Relaxed structures from a DFT study of the Te vacancy at the Cd core of the 30° Shockley partial in CdTe (F-43m)

They can include metastable forms and reference structures, such as a clean host or a free molecule. Learned potentials proposed many of the starting structures, and made any amorphous part.

The defect in the dipole's cell (Cd288Te287, charge +2), relaxed in r2SCAN:
575
Lattice="24.8616 -22.7179 1.0841 23.4425 22.7179 -1.3517 0 0 18.5481" pbc="T T T"
Cd 33.178 11.883 -0.663
Cd 17.105 11.682 -0.6
Te 17.164 14.587 -0.635
Te 27.886 7.092 -0.459
Cd 22.491 7.987 -0.458
Cd 30.538 8.07 -0.529
Te 22.485 10.839 -0.498
Te 30.52 10.892 -0.549
Cd 25.165 11.796 -0.489
Te 25.183 14.639 -0.464
Cd 19.88 15.503 -0.455
Cd 27.866 15.615 -0.505
Cd 27.948 4.263 -0.369
Te 19.9 18.381 -0.438
Te 27.896 18.447 -0.413
Cd 22.636 19.372 -0.403
Cd 33.452 0.541 -0.168
Te 30.863 -0.505 -0.145
Cd 17.445 0.374 -0.061
Cd 25.508 0.474 -0.149
Cd 38.938 -3.091 -0.036
Te 20.35 -4.243 0.124
Te 36.439 -4.246 0.132
Cd 23.005 -3.305 0.052
Cd 31.071 -3.339 0.092
Cd 36.557 -7.165 0.246
Te 17.761 -8.026 0.347
Cd 15.04 -3.238 0.342
Cd 12.416 -7.066 0.618
Te 9.737 -8.025 0.735
Te 12.397 -4.273 0.692
Cd 7.14 -3.274 0.854
Te 47.593 -0.501 0.867
Cd 44.995 0.553 0.886
Te 39.604 -0.543 0.955
Te 7.23 -0.443 0.967
Cd 4.601 0.508 1.093
Te 4.864 3.339 1.331
Cd 7.591 4.25 1.339
Cd 39.948 4.396 1.339
Te 7.64 7.105 1.44
Te 39.931 7.186 1.421
Cd 10.358 7.947 1.549
Cd 37.241 0.78 1.583
Te 13.115 3.181 1.615
Te 37.253 3.523 1.643
Cd 34.53 8.151 1.626
Te 34.531 10.953 1.646
Cd 13.02 11.711 1.629
Te 15.758 7.037 1.726
Cd 15.76 14.826 1.727
Cd 15.774 4.161 1.778
Te 31.899 7.126 1.786
Cd 18.438 7.96 1.812
Te 18.438 10.836 1.764
Te 26.508 10.865 1.828
Cd 21.136 11.727 1.823
Cd 29.178 11.838 1.774
Te 21.198 14.595 1.847
Te 29.182 14.665 1.81
Te 21.263 3.305 1.926
Cd 31.921 4.312 1.864
Te 23.859 7.08 1.87
Cd 26.527 8.029 1.858
Cd 23.889 15.589 1.863
Te 23.888 18.431 1.949
Cd 26.592 19.41 1.911
Cd 13.597 0.305 1.988
Te 29.305 3.301 1.958
Cd 23.926 4.239 1.96
Te 26.866 -0.486 2.179
Te 34.856 -0.446 2.185
Cd 21.503 0.476 2.165
Cd 29.502 0.48 2.156
Te 18.869 -0.48 2.253
Cd 24.422 -18.411 2.445
Te 24.372 -4.25 2.376
Te 32.474 -4.265 2.431
Cd 19.001 -3.302 2.449
Cd 27.032 -3.317 2.363
Cd 35.106 -3.271 2.445
Te 21.718 -19.366 2.514
Te 24.469 -15.585 2.531
Cd 27.162 -14.643 2.502
Te 27.168 -11.803 2.523
Cd 29.853 -10.882 2.537
Te 21.776 -8.019 2.541
Te 29.841 -8.03 2.489
Cd 24.444 -7.082 2.481
Cd 32.518 -7.13 2.543
Cd 19.175 -14.596 2.627
Te 35.207 -11.889 2.613
Cd 21.818 -10.842 2.569
Te 37.865 -8.083 2.637
Te 16.365 -4.277 2.626
Te 19.142 -11.787 2.67
Cd 16.416 -7.084 2.673
Cd 13.771 -10.837 2.854
Te 13.751 -8.032 2.918
Cd 11.122 -3.272 3.037
Cd 8.415 -7.069 3.062
Cd 44.187 -3.127 3.052
Te 8.438 -4.253 3.152
Te 43.65 -0.41 3.245
Te 11.185 -0.468 3.325
Cd 8.579 0.54 3.266
Cd 40.995 0.505 3.317
Te 3.266 -0.469 3.406
Cd 0.634 0.499 3.463
Te 41.18 3.299 3.642
Te 8.945 3.351 3.665
Cd 38.586 8.14 3.748
Cd 11.717 4.173 3.864
Te 11.697 7.047 3.894
Te 35.899 7.236 3.935
Cd 35.836 4.452 3.963
Cd 14.395 7.936 4.042
Te 14.406 10.831 3.96
Cd 33.179 11.885 3.974
Te 17.208 3.287 4.139
Te 19.816 7.072 4.143
Cd 30.539 8.072 4.107
Te 30.521 10.894 4.088
Cd 17.104 11.713 4.106
Cd 25.166 11.798 4.147
Te 17.142 14.622 4.115
Cd 19.877 15.501 4.148
Cd 27.868 15.617 4.138
Te 33.279 3.338 4.192
Cd 19.876 4.219 4.234
Te 27.888 7.093 4.178
Cd 22.496 7.994 4.188
Te 22.486 10.845 4.151
Te 25.184 14.641 4.183
Te 27.897 18.449 4.217
Te 25.302 3.304 4.29
Cd 27.948 4.264 4.27
Cd 22.661 19.373 4.326
Te 19.938 18.37 4.353
Te 14.901 -0.497 4.498
Te 22.868 -0.474 4.493
Te 30.859 -0.502 4.491
Cd 25.511 0.477 4.487
Cd 33.448 0.543 4.509
Cd 17.522 0.474 4.574
Cd 28.412 -18.433 4.738
Te 28.407 -4.26 4.692
Cd 23.014 -3.302 4.691
Cd 31.069 -3.336 4.732
Te 25.705 -19.391 4.762
Te 28.483 -15.59 4.819
Cd 31.185 -14.672 4.848
Cd 25.824 -10.864 4.841
Te 25.798 -8.027 4.802
Cd 28.47 -7.103 4.801
Te 20.363 -4.251 4.766
Te 36.615 -4.231 4.775
Cd 20.431 -18.413 4.853
Te 20.462 -15.595 4.939
Cd 23.149 -14.634 4.856
Te 23.145 -11.804 4.885
Te 31.201 -11.815 4.859
Cd 33.897 -10.933 4.942
Te 33.903 -8.049 4.867
Cd 20.427 -7.072 4.864
Cd 15.023 -3.275 4.944
Cd 17.801 -10.841 4.997
Te 17.766 -8.031 4.986
Cd 36.578 -7.145 5.003
Te 15.122 -11.775 5.16
Cd 12.418 -7.076 5.254
Te 9.736 -8.022 5.374
Te 12.391 -4.273 5.351
Cd 7.143 -3.279 5.479
Te 47.599 -0.499 5.511
Te 7.246 -0.446 5.59
Te 39.552 -0.417 5.637
Cd 45.001 0.549 5.616
Cd 4.617 0.512 5.73
Cd 12.489 0.3 5.827
Cd 38.925 -3.151 5.862
Te 4.876 3.342 5.967
Cd 7.609 4.25 5.996
Cd 39.953 4.402 5.976
Te 39.932 7.194 6.049
Te 7.65 7.107 6.086
Cd 37.153 0.858 6.235
Te 13.029 3.17 6.182
Cd 10.372 7.943 6.235
Te 37.238 3.586 6.285
Cd 34.532 8.15 6.267
Te 34.532 10.954 6.283
Cd 13.05 11.737 6.278
Cd 15.739 4.064 6.436
Te 15.734 6.971 6.368
Te 31.899 7.128 6.423
Te 18.444 10.8 6.417
Cd 29.177 11.835 6.412
Cd 31.922 4.314 6.506
Te 23.865 7.082 6.51
Cd 18.407 7.922 6.455
Cd 26.531 8.031 6.496
Te 26.507 10.866 6.466
Cd 21.128 11.746 6.469
Te 21.157 14.608 6.494
Te 29.181 14.662 6.45
Cd 23.854 15.565 6.505
Te 21.271 3.306 6.567
Te 29.306 3.3 6.595
Cd 23.932 4.242 6.599
Te 23.936 18.408 6.624
Cd 26.626 19.408 6.559
Te 26.864 -0.485 6.817
Te 34.85 -0.508 6.82
Cd 21.513 0.475 6.798
Cd 29.502 0.479 6.799
Te 18.88 -0.472 6.884
Te 24.375 -4.248 7.016
Cd 27.037 -3.316 7.003
Cd 24.422 -18.41 7.089
Cd 27.162 -14.64 7.139
Te 29.84 -8.031 7.123
Cd 24.445 -7.08 7.119
Te 32.481 -4.269 7.056
Cd 35.148 -3.378 7.088
Cd 18.985 -3.298 7.067
Te 21.719 -19.364 7.173
Te 24.47 -15.583 7.169
Te 27.168 -11.801 7.159
Cd 29.853 -10.882 7.174
Cd 21.82 -10.839 7.209
Te 21.777 -8.016 7.183
Cd 32.518 -7.133 7.178
Cd 19.177 -14.592 7.268
Te 35.232 -11.888 7.266
Te 19.144 -11.783 7.31
Te 37.92 -8.082 7.308
Cd 16.417 -7.069 7.301
Te 16.353 -4.266 7.257
Cd 13.771 -10.833 7.49
Cd 40.59 -7.206 7.511
Te 13.754 -8.029 7.556
Te 40.74 -4.314 7.594
Cd 8.411 -7.069 7.704
Cd 43.447 -3.27 7.704
Cd 11.083 -3.211 7.668
Te 8.422 -4.255 7.79
Te 43.586 -0.455 7.878
Cd 8.642 0.433 7.905
Te 3.276 -0.47 8.039
Cd 40.981 0.583 7.988
Cd 0.641 0.497 8.105
Te 11.23 -0.48 8.159
Te 8.925 3.287 8.313
Te 41.181 3.369 8.292
Cd 38.59 8.137 8.384
Cd 11.7 4.024 8.524
Te 11.704 6.949 8.545
Cd 35.83 4.462 8.633
Te 35.899 7.244 8.582
Te 14.399 10.809 8.602
Cd 33.18 11.882 8.611
Cd 14.374 7.921 8.668
Cd 30.54 8.071 8.746
Te 30.521 10.892 8.725
Cd 17.08 11.737 8.717
Te 17.125 14.614 8.712
Te 17.197 3.233 8.783
Te 33.28 3.325 8.826
Te 19.814 7.056 8.777
Te 27.888 7.092 8.815
Cd 22.489 7.993 8.821
Te 22.483 10.844 8.788
Cd 25.164 11.794 8.788
Te 25.177 14.635 8.821
Cd 19.818 15.554 8.804
Cd 27.859 15.613 8.775
Te 25.302 3.303 8.928
Cd 19.849 4.2 8.864
Cd 27.948 4.263 8.907
Te 19.884 18.411 8.896
Te 27.909 18.444 8.871
Cd 22.591 19.387 8.92
Te 14.859 -0.547 8.958
Te 22.862 -0.474 9.133
Te 30.864 -0.506 9.128
Cd 25.507 0.475 9.125
Cd 33.462 0.525 9.134
Cd 17.445 0.374 9.213
Te 28.418 -4.259 9.326
Cd 23.002 -3.304 9.323
Te 25.71 -19.392 9.4
Cd 28.415 -18.433 9.372
Te 25.801 -8.024 9.439
Cd 28.474 -7.101 9.436
Te 20.348 -4.242 9.396
Te 36.63 -4.2 9.435
Cd 31.087 -3.34 9.37
Cd 20.435 -18.392 9.51
Te 28.481 -15.59 9.455
Cd 31.179 -14.666 9.482
Cd 23.158 -14.627 9.497
Te 23.151 -11.799 9.523
Te 31.203 -11.81 9.494
Cd 25.83 -10.861 9.48
Te 33.9 -8.037 9.504
Cd 20.421 -7.063 9.5
Te 20.471 -15.577 9.581
Cd 33.897 -10.91 9.569
Cd 17.798 -10.835 9.634
Te 17.761 -8.023 9.619
Cd 36.569 -7.091 9.605
Cd 15.041 -3.237 9.615
Te 15.122 -11.776 9.795
Cd 12.418 -7.067 9.891
Cd 39.332 -3.388 9.919
Te 9.739 -8.026 10.01
Te 12.398 -4.274 9.964
Cd 7.149 -3.274 10.131
Te 47.586 -0.491 10.141
Te 39.58 -0.512 10.233
Te 7.232 -0.443 10.242
Cd 44.958 0.497 10.225
Cd 4.605 0.51 10.372
Te 4.868 3.341 10.606
Cd 7.594 4.256 10.613
Cd 39.941 4.415 10.633
Te 7.648 7.111 10.715
Te 39.926 7.205 10.696
Cd 37.217 0.784 10.849
Cd 10.365 7.968 10.823
Te 13.115 3.18 10.889
Te 37.246 3.53 10.917
Cd 34.529 8.155 10.912
Te 34.531 10.956 10.924
Cd 13.053 11.768 10.904
Te 15.761 7.032 11.001
Te 18.445 10.831 11.035
Cd 29.18 11.836 11.049
Cd 15.774 4.159 11.052
Cd 31.924 4.307 11.136
Te 23.861 7.08 11.144
Te 31.9 7.123 11.06
Cd 18.438 7.963 11.085
Cd 26.529 8.027 11.133
Te 26.512 10.862 11.103
Cd 21.127 11.771 11.098
Te 21.152 14.629 11.12
Te 29.185 14.663 11.084
Cd 23.846 15.581 11.136
Te 21.265 3.302 11.199
Te 29.305 3.3 11.231
Cd 23.926 4.24 11.235
Te 23.897 18.423 11.226
Cd 26.59 19.409 11.187
Cd 13.598 0.305 11.263
Cd 21.505 0.474 11.439
Cd 29.502 0.479 11.429
Te 18.869 -0.48 11.526
Te 26.864 -0.486 11.451
Te 34.86 -0.494 11.457
Te 24.368 -4.25 11.646
Cd 27.028 -3.318 11.626
Cd 24.409 -18.425 11.726
Te 32.493 -4.265 11.693
Cd 35.168 -3.354 11.714
Cd 19.002 -3.302 11.723
Te 21.715 -19.402 11.807
Te 24.469 -15.595 11.808
Cd 27.159 -14.647 11.778
Te 27.169 -11.806 11.797
Cd 29.854 -10.885 11.811
Cd 21.818 -10.839 11.844
Te 21.775 -8.016 11.814
Te 29.837 -8.033 11.761
Cd 24.443 -7.082 11.753
Cd 32.514 -7.129 11.812
Cd 19.173 -14.589 11.907
Te 35.236 -11.872 11.889
Te 19.141 -11.78 11.945
Te 37.938 -8.061 11.912
Cd 16.417 -7.083 11.946
Te 16.366 -4.276 11.9
Cd 13.772 -10.838 12.127
Cd 40.631 -7.182 12.11
Te 13.752 -8.032 12.192
Te 40.722 -4.308 12.197
Cd 8.416 -7.071 12.337
Cd 43.433 -3.351 12.302
Cd 11.129 -3.274 12.311
Te 8.445 -4.255 12.428
Te 43.586 -0.51 12.514
Cd 8.581 0.539 12.54
Te 11.187 -0.47 12.6
Cd 40.981 0.528 12.553
Te 3.264 -0.47 12.679
Cd 0.627 0.493 12.736
Te 8.945 3.35 12.939
Te 41.177 3.324 12.92
Cd 38.583 8.142 13.029
Cd 11.716 4.172 13.136
Cd 35.842 4.44 13.246
Te 11.696 7.046 13.165
Te 35.9 7.227 13.216
Te 14.404 10.82 13.231
Cd 14.394 7.933 13.313
Cd 17.085 11.742 13.344
Cd 33.181 11.885 13.253
Te 17.126 14.617 13.345
Te 17.209 3.285 13.414
Te 19.82 7.064 13.411
Cd 30.541 8.069 13.381
Te 22.485 10.851 13.414
Te 30.523 10.891 13.363
Cd 25.166 11.798 13.419
Te 25.179 14.639 13.444
Cd 19.82 15.553 13.438
Cd 27.861 15.616 13.407
Te 33.279 3.333 13.463
Cd 19.879 4.212 13.507
Cd 27.95 4.261 13.544
Te 27.889 7.091 13.452
Cd 22.494 8.002 13.457
Te 19.881 18.41 13.537
Te 27.905 18.447 13.488
Cd 22.588 19.386 13.543
Te 25.302 3.301 13.563
Te 14.902 -0.498 13.773
Te 22.868 -0.475 13.768
Te 30.859 -0.502 13.761
Cd 17.522 0.473 13.849
Cd 25.512 0.474 13.76
Cd 33.456 0.534 13.753
Te 25.707 -19.395 14.038
Cd 28.411 -18.434 14.013
Te 20.364 -4.251 14.04
Te 28.392 -4.264 13.956
Cd 23.015 -3.304 13.964
Cd 31.052 -3.339 13.97
Cd 20.422 -18.41 14.127
Te 28.484 -15.592 14.093
Cd 31.185 -14.674 14.121
Cd 23.149 -14.634 14.129
Te 31.203 -11.818 14.132
Cd 25.823 -10.866 14.113
Te 33.897 -8.053 14.135
Te 25.792 -8.03 14.075
Cd 20.427 -7.073 14.138
Cd 28.465 -7.106 14.069
Te 36.613 -4.205 14.074
Te 20.465 -15.592 14.213
Te 23.144 -11.806 14.158
Cd 33.9 -10.932 14.204
Cd 36.559 -7.093 14.185
Cd 15.026 -3.276 14.22
Cd 17.798 -10.839 14.272
Te 17.766 -8.029 14.26
Te 15.119 -11.773 14.437
Cd 12.421 -7.078 14.529
Cd 39.323 -3.391 14.473
Te 9.738 -8.023 14.649
Te 12.394 -4.275 14.627
Cd 7.149 -3.279 14.753
Te 47.583 -0.493 14.78
Cd 44.955 0.497 14.822
Te 39.576 -0.518 14.858
Te 7.246 -0.447 14.864
Cd 4.615 0.51 15
Cd 12.49 0.299 15.102
Te 4.878 3.34 15.24
Cd 39.941 4.396 15.246
Cd 7.609 4.248 15.271
Te 39.926 7.189 15.329
Te 7.651 7.104 15.359
Cd 37.209 0.775 15.465
Te 13.029 3.169 15.455
Te 37.245 3.52 15.549
Cd 10.372 7.942 15.505
Cd 34.534 8.144 15.545
Cd 13.05 11.739 15.535
Te 15.734 6.969 15.641
Te 18.451 10.787 15.647
Te 34.533 10.948 15.561
Cd 15.739 4.062 15.711
Te 31.899 7.125 15.698
Cd 18.41 7.912 15.72
Te 26.507 10.866 15.738
Cd 21.129 11.748 15.731
Cd 29.177 11.834 15.685
Te 21.161 14.611 15.747
Te 29.181 14.661 15.718
Te 21.271 3.305 15.844
Cd 31.923 4.311 15.773
Te 23.864 7.08 15.778
Cd 26.531 8.031 15.769
Cd 23.858 15.568 15.768
Te 23.921 18.413 15.835
Cd 26.615 19.408 15.817
Te 29.307 3.298 15.87
Cd 23.933 4.24 15.871
Te 26.864 -0.487 16.091
Te 34.846 -0.491 16.085
Cd 21.515 0.474 16.074
Cd 29.502 0.475 16.067
Te 18.881 -0.473 16.159
Te 24.374 -4.25 16.29
Te 32.419 -4.28 16.312
Cd 35.065 -3.357 16.274
Cd 18.988 -3.299 16.343
Cd 27.036 -3.319 16.274
Te 21.709 -19.404 16.433
Cd 24.402 -18.427 16.358
Te 24.463 -15.598 16.441
Cd 27.153 -14.651 16.411
Te 27.161 -11.811 16.432
Cd 29.844 -10.891 16.441
Te 29.826 -8.041 16.395
Cd 24.443 -7.082 16.393
Cd 32.503 -7.14 16.43
Cd 19.169 -14.594 16.537
Te 35.231 -11.89 16.536
Cd 21.817 -10.842 16.481
Te 37.914 -8.082 16.516
Te 21.775 -8.019 16.457
Te 16.355 -4.267 16.533
Te 19.141 -11.785 16.583
Cd 16.418 -7.07 16.578
Cd 40.586 -7.214 16.71
Cd 13.771 -10.835 16.768
Te 13.755 -8.031 16.833
Te 40.73 -4.318 16.8
Cd 43.437 -3.281 16.902
Cd 11.084 -3.213 16.943
Cd 8.411 -7.069 16.976
Te 8.422 -4.256 17.066
Te 43.593 -0.47 17.151
Cd 8.642 0.431 17.179
Cd 40.978 0.542 17.154
Te 3.271 -0.471 17.309
Te 11.23 -0.481 17.434
Cd 0.635 0.493 17.365
Te 8.926 3.286 17.587
Te 41.172 3.326 17.554
Cd 38.589 8.132 17.662
Cd 11.701 4.022 17.797
Te 11.704 6.948 17.817
Cd 35.848 4.434 17.879
Te 35.904 7.221 17.853
Cd 14.374 7.922 17.938
Te 14.399 10.816 17.871
Te 17.197 3.234 18.058
Te 33.281 3.338 18.101
Cd 19.849 4.201 18.139
Te 19.813 7.059 18.051
Te 14.859 -0.547 18.231
Te 25.302 3.302 18.202
Te 22.863 -0.475 18.41
Cd 28.411 -18.438 18.643
Te 28.407 -4.263 18.605
Te 25.707 -19.396 18.67
Cd 20.419 -18.405 18.747
Te 28.476 -15.595 18.727
Te 25.798 -8.028 18.714
Cd 28.47 -7.105 18.711
Te 20.464 -15.589 18.846
Cd 31.174 -14.673 18.753
Cd 23.151 -14.634 18.764
Te 23.147 -11.806 18.796
Te 31.191 -11.816 18.766
Cd 25.825 -10.865 18.751
Cd 33.882 -10.925 18.83
Te 33.877 -8.049 18.771
Cd 20.422 -7.065 18.775
Cd 17.797 -10.838 18.908
Te 15.121 -11.781 19.073
